Relaxed structures from a DFT study of Si on Ga's site at the Ga core of the 90° Shockley partial in GaP (F-43m)

They can include metastable forms and reference structures, such as a clean host or a free molecule. Learned potentials proposed many of the starting structures, and made any amorphous part.

The defect in the dipole's cell (Ga287P288Si, charge +1), relaxed in r2SCAN:
576
Lattice="18.8726 -18.9398 0.0166 21.1277 18.9398 -0.0294 0 0 15.4207" pbc="T T T"
Ga 21.844 -15.376 0.011
P 15.071 -13.011 0.01
Ga 17.304 -12.218 0.01
P 10.557 -9.857 0.02
P 17.274 -9.851 0.007
Ga 19.506 -9.07 0.006
P 19.544 -6.705 0.005
P 26.158 -6.721 0.002
Ga 28.374 -5.967 0.021
Ga 8.262 -5.88 0.013
Ga 21.774 -5.916 0.003
P 28.437 -3.599 0.016
P 34.83 -3.648 -0.008
P 8.167 -3.518 0.011
P 15.227 -3.537 -0.001
P 21.898 -3.55 0
Ga 3.652 -2.754 0.013
Ga 17.503 -2.758 0
P 17.847 -0.407 0
Ga 1.046 0.401 0.014
Ga 7.61 0.4 0.05
P 34.078 2.715 0.003
P 13.817 2.841 0.006
P 20.344 2.763 -0.003
Ga 16.031 3.597 0.003
Ga 22.586 3.566 -0.006
Ga 36.305 3.565 -0.013
P 16.064 5.937 0.008
P 22.686 5.925 -0.002
P 29.432 5.865 0.033
Ga 18.277 6.714 -0.001
Ga 24.927 6.706 0.003
Ga 31.677 6.689 0
P 11.669 9.045 -0.009
P 18.291 9.067 0.004
P 24.956 9.072 -0.001
Ga 13.876 9.811 0.027
Ga 20.503 9.865 -0.005
Ga 27.192 9.866 0.01
P 20.461 12.226 -0.009
P 27.163 12.235 -0.007
Ga 16.046 12.943 -0.006
Ga 22.676 13.019 -0.012
P 22.563 15.38 -0.023
Ga 18.121 16.15 -0.021
P 3.295 -0.4 0.066
Ga 29.417 3.476 0.089
P 13.85 12.156 0.069
Ga 30.657 -2.896 0.225
Si 13.449 0.621 0.237
P 31.26 -0.602 0.75
Ga 11.162 0.585 1.283
P 33.326 -0.601 1.641
P 11.757 -3.435 1.78
P 10.563 2.826 1.808
P 16.321 -16.168 1.934
Ga 18.539 -15.368 1.938
P 18.426 -13.009 1.935
P 25.038 -12.982 1.912
Ga 13.913 -12.252 1.939
Ga 20.644 -12.223 1.933
P 13.908 -9.864 1.933
P 20.611 -9.862 1.931
P 27.217 -9.863 1.915
Ga 16.153 -9.067 1.937
Ga 22.825 -9.07 1.93
Ga 29.437 -9.145 1.93
P 29.43 -6.81 1.936
P 16.194 -6.69 1.94
P 22.856 -6.712 1.929
P 9.446 -6.631 1.937
Ga 18.444 -5.915 1.934
Ga 25.073 -5.941 1.927
Ga 11.706 -5.826 1.871
P 25.166 -3.577 1.922
P 4.821 -3.528 1.948
P 18.572 -3.548 1.938
Ga 33.748 -2.924 1.933
Ga 27.38 -2.826 1.937
Ga 14.093 -2.701 1.884
Ga 20.823 -2.749 1.925
P 27.706 -0.465 1.868
P 21.148 -0.395 1.907
P 14.62 -0.337 1.925
Ga 16.855 0.421 1.936
Ga 23.414 0.407 1.858
Ga 37.75 0.412 1.892
P 4.07 2.764 1.92
P 17.056 2.773 1.936
P 23.702 2.76 1.911
Ga 32.838 3.436 1.932
Ga 25.982 3.524 1.919
Ga 6.238 3.612 1.889
Ga 19.275 3.567 1.929
Ga 12.716 3.667 1.924
P 32.793 5.84 1.919
P 19.364 5.923 1.928
P 26.056 5.898 1.925
P 12.77 5.988 1.919
Ga 8.364 6.739 1.872
Ga 14.983 6.718 1.938
Ga 21.585 6.721 1.926
P 21.614 9.082 1.925
P 28.334 9.067 1.938
Ga 17.188 9.844 1.933
Ga 23.84 9.875 1.925
P 17.147 12.197 1.931
P 23.81 12.241 1.919
Ga 19.344 13.002 1.92
Ga 26.038 13.046 1.923
P 19.23 15.361 1.906
Ga 21.423 16.169 1.903
P 21.102 18.531 1.904
Ga 9.438 -9.029 1.951
Ga 31.625 -6.059 2.04
Ga 7.052 -2.684 1.977
Ga 4.445 0.408 1.975
Ga 28.312 6.676 1.965
P 14.984 9.057 1.95
P 6.737 -0.328 2.091
P 30.49 2.654 2.067
P 31.585 -3.72 2.173
Ga 29.859 0.365 2.378
P 11.334 -0.356 3.5
Ga 26.601 0.384 3.747
Ga 34.297 0.388 3.716
Ga 26.114 -9.115 3.848
P 12.811 -6.629 3.831
Ga 24.118 -2.768 3.846
Ga 10.747 -2.655 3.764
P 24.393 -0.41 3.821
P 36.592 -0.414 3.76
Ga 1.069 0.405 3.838
P 34.049 2.738 3.837
P 13.754 2.776 3.828
P 7.283 2.884 3.834
Ga 9.479 3.648 3.773
Ga 22.597 3.56 3.843
Ga 36.298 3.554 3.825
P 22.698 5.926 3.848
P 9.469 5.987 3.788
Ga 11.672 6.735 3.85
Ga 24.939 6.716 3.85
P 24.976 9.091 3.848
P 20.455 12.218 3.847
P 27.218 12.292 3.846
Ga 22.669 13.012 3.844
P 22.549 15.372 3.833
Ga 18.121 16.169 3.825
P 19.647 -16.173 3.864
Ga 21.852 -15.376 3.867
P 15.067 -13.022 3.862
P 21.743 -13.019 3.861
Ga 17.301 -12.226 3.861
Ga 23.946 -12.229 3.855
P 10.558 -9.864 3.872
P 17.276 -9.859 3.86
P 23.906 -9.877 3.856
Ga 19.507 -9.075 3.858
Ga 12.792 -9.025 3.853
P 26.116 -6.775 3.855
P 19.546 -6.711 3.858
Ga 28.336 -6.094 3.863
Ga 15.073 -5.859 3.855
Ga 21.772 -5.917 3.855
Ga 8.335 -5.773 3.872
P 28.328 -3.773 3.852
P 21.892 -3.555 3.852
P 34.837 -3.622 3.877
P 15.168 -3.474 3.86
P 8.354 -3.357 3.872
Ga 3.63 -2.763 3.864
Ga 17.47 -2.736 3.859
P 3.298 -0.404 3.86
P 17.813 -0.387 3.904
Ga 13.519 0.412 3.894
Ga 20.08 0.408 3.858
P 27.076 2.714 3.872
P 20.353 2.763 3.852
Ga 15.964 3.557 3.86
P 16.049 5.912 3.863
P 29.427 5.86 3.919
Ga 18.263 6.699 3.857
Ga 31.679 6.678 3.855
P 11.666 9.07 3.854
P 18.286 9.055 3.856
Ga 13.884 9.801 3.886
Ga 20.496 9.857 3.853
Ga 27.217 9.903 3.858
P 13.867 12.136 3.926
Ga 16.047 12.96 3.865
Ga 29.402 3.47 3.986
Ga 30.443 -2.925 4.103
Ga 7.72 0.577 4.092
P 29.876 -0.616 4.647
Ga 9.944 0.577 5.144
P 27.801 -0.609 5.514
P 33.419 -0.466 5.691
Ga 37.726 0.402 5.699
P 10.527 2.817 5.678
Ga 8.372 6.727 5.734
P 21.115 18.542 5.732
P 16.3 -16.176 5.784
Ga 18.526 -15.377 5.79
P 18.417 -13.015 5.792
P 25.039 -12.982 5.793
Ga 13.947 -12.212 5.789
Ga 20.638 -12.23 5.79
P 20.603 -9.867 5.789
P 27.221 -9.868 5.773
P 13.924 -9.837 5.778
Ga 22.818 -9.079 5.782
Ga 29.435 -9.126 5.801
Ga 9.439 -9.03 5.8
Ga 16.164 -9.05 5.782
P 29.43 -6.788 5.81
P 16.2 -6.679 5.774
P 22.843 -6.722 5.785
P 9.447 -6.634 5.796
Ga 25.06 -5.965 5.783
Ga 18.448 -5.91 5.782
Ga 11.703 -5.818 5.778
P 4.798 -3.554 5.783
P 25.132 -3.611 5.783
P 18.575 -3.548 5.778
P 11.756 -3.423 5.774
Ga 27.342 -2.918 5.763
Ga 20.824 -2.751 5.779
Ga 33.73 -2.832 5.789
Ga 7.015 -2.698 5.783
Ga 14.075 -2.674 5.823
P 21.147 -0.398 5.782
Ga 4.289 0.4 5.818
Ga 16.686 0.411 5.835
Ga 23.381 0.418 5.764
P 4.064 2.768 5.781
P 17.03 2.76 5.787
P 23.683 2.768 5.779
Ga 32.92 3.544 5.804
Ga 6.243 3.611 5.785
Ga 12.723 3.583 5.763
Ga 19.258 3.552 5.778
Ga 25.948 3.552 5.774
P 12.755 5.933 5.766
P 19.36 5.914 5.782
P 26.045 5.917 5.785
P 32.842 5.912 5.781
Ga 14.964 6.698 5.793
Ga 21.583 6.71 5.776
Ga 28.298 6.7 5.82
P 14.979 9.043 5.81
P 21.612 9.072 5.778
P 28.329 9.083 5.793
Ga 17.186 9.831 5.784
Ga 23.838 9.863 5.776
P 17.153 12.182 5.782
P 23.802 12.226 5.769
Ga 19.345 13.008 5.773
Ga 26.028 13.027 5.768
P 19.23 15.371 5.758
Ga 21.426 16.178 5.759
Ga 31.634 -6.048 5.866
P 31.603 -3.706 5.95
P 6.479 -0.383 5.852
P 14.392 -0.323 5.936
P 30.685 2.703 5.927
Ga 31.283 0.407 6.231
P 9.797 -0.375 7.355
Ga 10.396 -2.668 7.613
P 24.54 -0.407 7.632
Ga 26.849 0.388 7.583
Ga 34.533 0.373 7.572
Ga 9.491 3.625 7.62
P 19.639 -16.174 7.719
Ga 21.844 -15.376 7.72
P 15.071 -13.009 7.72
P 21.748 -13.014 7.717
Ga 17.303 -12.213 7.721
Ga 23.944 -12.191 7.709
P 10.557 -9.856 7.73
P 17.271 -9.844 7.717
P 23.92 -9.841 7.71
Ga 19.505 -9.066 7.716
Ga 26.137 -9.078 7.701
Ga 12.799 -9.048 7.709
P 12.838 -6.668 7.686
P 19.54 -6.7 7.716
P 26.158 -6.722 7.711
Ga 28.376 -5.971 7.732
Ga 8.262 -5.877 7.725
Ga 15.096 -5.894 7.711
Ga 21.77 -5.914 7.713
P 28.438 -3.601 7.727
P 34.83 -3.647 7.703
P 8.172 -3.517 7.721
P 15.222 -3.531 7.708
P 21.892 -3.547 7.711
Ga 3.652 -2.753 7.722
Ga 17.493 -2.752 7.712
Ga 24.124 -2.756 7.704
P 17.832 -0.404 7.713
P 36.738 -0.421 7.659
Ga 1.047 0.401 7.724
Ga 20.064 0.408 7.696
P 27.112 2.734 7.676
P 34.079 2.716 7.714
P 7.332 2.775 7.691
P 20.34 2.762 7.708
P 13.82 2.887 7.707
Ga 16.01 3.614 7.713
Ga 22.581 3.565 7.705
Ga 36.306 3.567 7.698
P 22.685 5.924 7.709
P 29.431 5.866 7.744
P 9.463 5.965 7.657
P 16.077 5.953 7.718
Ga 11.671 6.712 7.691
Ga 18.283 6.726 7.71
Ga 24.926 6.706 7.713
Ga 31.677 6.69 7.71
P 11.669 9.047 7.702
P 18.297 9.077 7.714
P 24.956 9.072 7.709
Ga 13.876 9.812 7.738
Ga 20.507 9.87 7.705
Ga 27.192 9.866 7.72
P 20.463 12.23 7.701
P 27.163 12.235 7.704
Ga 16.047 12.944 7.705
Ga 22.678 13.022 7.698
P 22.564 15.382 7.688
Ga 18.121 16.151 7.689
P 3.295 -0.4 7.775
Ga 7.593 0.393 7.751
Ga 29.416 3.476 7.799
P 13.85 12.158 7.78
Ga 30.658 -2.897 7.935
Ga 13.392 0.592 7.949
P 31.26 -0.603 8.46
Ga 11.162 0.583 8.989
P 33.326 -0.601 9.352
P 11.767 -3.428 9.495
P 10.553 2.825 9.53
P 16.322 -16.168 9.644
Ga 18.54 -15.367 9.648
P 18.426 -13.007 9.644
P 25.04 -12.983 9.622
Ga 13.913 -12.25 9.649
Ga 20.645 -12.222 9.643
P 13.908 -9.862 9.642
P 20.611 -9.861 9.64
P 27.218 -9.864 9.625
Ga 16.151 -9.059 9.649
Ga 22.825 -9.07 9.64
Ga 29.439 -9.149 9.643
P 29.431 -6.813 9.649
P 22.855 -6.711 9.638
P 9.448 -6.63 9.647
Ga 18.439 -5.91 9.646
Ga 25.072 -5.941 9.636
Ga 11.706 -5.816 9.582
P 25.165 -3.578 9.631
Ga 33.748 -2.924 9.644
Ga 27.379 -2.827 9.647
Ga 14.114 -2.693 9.617
Ga 20.816 -2.747 9.637
P 27.706 -0.465 9.576
P 21.139 -0.393 9.62
Ga 23.407 0.407 9.569
Ga 37.752 0.413 9.604
P 4.069 2.763 9.629
P 17.047 2.763 9.638
P 23.7 2.76 9.621
Ga 32.838 3.436 9.642
Ga 25.98 3.524 9.629
Ga 6.237 3.61 9.596
Ga 19.262 3.562 9.638
Ga 12.711 3.672 9.604
P 32.793 5.84 9.629
P 19.364 5.92 9.638
P 26.056 5.898 9.635
P 12.765 5.996 9.637
Ga 8.366 6.738 9.58
Ga 14.98 6.719 9.643
Ga 21.584 6.719 9.637
P 21.614 9.081 9.635
P 28.334 9.067 9.648
Ga 17.188 9.846 9.642
Ga 23.84 9.875 9.635
P 17.148 12.199 9.642
P 23.81 12.24 9.629
Ga 19.345 13.003 9.63
Ga 26.038 13.046 9.633
P 19.231 15.362 9.617
Ga 21.424 16.17 9.614
P 21.105 18.532 9.616
Ga 9.438 -9.027 9.661
P 16.189 -6.681 9.655
P 4.821 -3.529 9.657
P 18.565 -3.543 9.652
Ga 7.053 -2.685 9.685
P 14.637 -0.379 9.709
Ga 4.444 0.408 9.686
Ga 16.833 0.403 9.664
Ga 28.311 6.676 9.675
P 14.985 9.059 9.661
Ga 31.626 -6.06 9.751
P 6.733 -0.33 9.801
P 30.49 2.655 9.777
P 31.585 -3.721 9.884
Ga 29.858 0.365 10.086
P 11.31 -0.354 11.222
Ga 34.297 0.388 11.426
P 12.811 -6.63 11.542
Ga 10.744 -2.649 11.472
P 24.394 -0.41 11.529
P 36.593 -0.414 11.47
Ga 26.602 0.384 11.456
P 34.05 2.738 11.548
P 13.748 2.77 11.523
P 7.279 2.886 11.545
Ga 36.299 3.554 11.535
Ga 9.472 3.657 11.468
P 9.466 5.993 11.504
P 22.55 15.372 11.543
Ga 18.121 16.169 11.536
P 19.648 -16.173 11.574
Ga 21.853 -15.377 11.577
P 15.067 -13.022 11.571
P 21.743 -13.02 11.571
Ga 17.301 -12.226 11.571
Ga 23.947 -12.229 11.563
P 10.558 -9.864 11.582
P 17.276 -9.859 11.569
P 23.906 -9.877 11.565
Ga 19.507 -9.075 11.568
Ga 26.114 -9.115 11.557
Ga 12.792 -9.025 11.563
P 26.116 -6.775 11.564
P 19.546 -6.711 11.567
Ga 28.335 -6.094 11.573
Ga 15.073 -5.86 11.584
Ga 21.772 -5.918 11.564
Ga 8.334 -5.774 11.58
P 28.328 -3.772 11.562
P 21.892 -3.556 11.56
P 34.837 -3.622 11.588
P 15.166 -3.478 11.6
P 8.353 -3.359 11.582
Ga 3.631 -2.763 11.574
Ga 24.118 -2.769 11.556
Ga 17.466 -2.736 11.579
P 3.304 -0.403 11.575
P 17.819 -0.387 11.63
Ga 1.073 0.405 11.552
Ga 13.501 0.406 11.604
Ga 20.083 0.408 11.58
P 27.076 2.714 11.581
P 20.353 2.763 11.561
Ga 15.957 3.553 11.554
Ga 22.596 3.561 11.553
P 16.047 5.909 11.569
P 22.697 5.926 11.559
P 29.427 5.859 11.629
Ga 11.672 6.731 11.565
Ga 18.261 6.698 11.563
Ga 24.939 6.716 11.56
Ga 31.679 6.678 11.565
P 11.667 9.067 11.572
P 18.285 9.054 11.566
P 24.976 9.09 11.559
Ga 13.884 9.8 11.597
Ga 20.495 9.857 11.563
Ga 27.217 9.902 11.568
P 13.867 12.136 11.637
P 20.455 12.217 11.558
P 27.217 12.291 11.556
Ga 16.047 12.959 11.576
Ga 22.669 13.012 11.554
Ga 29.402 3.47 11.695
Ga 30.443 -2.925 11.813
Ga 7.713 0.579 11.801
P 29.876 -0.616 12.356
Ga 9.935 0.575 12.85
P 27.801 -0.608 13.223
P 33.418 -0.467 13.401
Ga 37.726 0.402 13.409
P 10.51 2.816 13.383
Ga 12.705 3.558 13.446
Ga 8.368 6.732 13.445
P 21.115 18.541 13.442
P 16.3 -16.176 13.494
Ga 18.526 -15.378 13.5
P 18.417 -13.016 13.501
P 25.038 -12.981 13.505
Ga 13.947 -12.214 13.499
Ga 20.638 -12.231 13.499
P 20.604 -9.869 13.498
P 27.219 -9.864 13.486
P 13.925 -9.84 13.487
Ga 16.166 -9.058 13.495
Ga 22.818 -9.079 13.491
Ga 29.433 -9.124 13.513
Ga 9.438 -9.033 13.509
P 29.429 -6.787 13.522
P 16.205 -6.689 13.491
P 22.844 -6.723 13.494
P 9.445 -6.636 13.506
Ga 25.061 -5.966 13.493
Ga 18.452 -5.914 13.494
Ga 11.701 -5.828 13.488
P 4.798 -3.554 13.494
P 18.581 -3.552 13.49
P 25.133 -3.611 13.492
P 11.744 -3.433 13.486
Ga 27.342 -2.917 13.472
Ga 20.83 -2.754 13.49
Ga 33.729 -2.833 13.499
Ga 7.014 -2.7 13.49
P 21.16 -0.401 13.495
Ga 4.296 0.399 13.535
Ga 23.391 0.417 13.476
P 4.065 2.767 13.493
P 17.032 2.768 13.488
P 23.685 2.769 13.489
Ga 32.92 3.543 13.514
Ga 6.241 3.612 13.495
Ga 19.266 3.555 13.486
Ga 25.95 3.552 13.484
P 12.757 5.912 13.486
P 19.359 5.915 13.49
P 26.046 5.917 13.495
P 32.842 5.911 13.491
Ga 14.963 6.691 13.498
Ga 21.584 6.71 13.487
Ga 28.298 6.7 13.53
P 14.977 9.038 13.521
P 21.611 9.072 13.488
P 28.329 9.082 13.503
Ga 17.184 9.827 13.494
Ga 23.838 9.862 13.486
P 17.152 12.179 13.493
P 23.801 12.226 13.48
Ga 19.344 13.006 13.483
Ga 26.028 13.027 13.478
P 19.23 15.37 13.468
Ga 21.425 16.177 13.469
Ga 31.634 -6.048 13.576
Ga 14.052 -2.686 13.559
P 6.491 -0.382 13.574
Ga 16.704 0.425 13.557
P 30.685 2.702 13.637
P 31.602 -3.706 13.66
P 14.363 -0.295 13.71
Ga 31.282 0.407 13.941
P 9.826 -0.376 15.065
Ga 10.389 -2.68 15.321
P 24.548 -0.408 15.343
Ga 26.854 0.388 15.294
Ga 34.533 0.373 15.282
Ga 9.488 3.633 15.323
P 19.639 -16.174 15.43
P 21.746 -13.014 15.427
Ga 23.942 -12.19 15.42
P 23.919 -9.84 15.421
Ga 12.801 -9.054 15.419
Ga 26.135 -9.075 15.412
P 12.839 -6.674 15.396
Ga 15.097 -5.905 15.421
Ga 24.129 -2.756 15.414
P 36.737 -0.422 15.369
Ga 20.081 0.409 15.404
P 27.113 2.734 15.387
P 7.334 2.778 15.403
P 9.461 5.97 15.369
Ga 11.67 6.71 15.4
